r2SCAN+U run on Ba2MnSnO6 (Fm-3m) finished: net magnetic moment μ = 0.0 Bohr magnetons per atom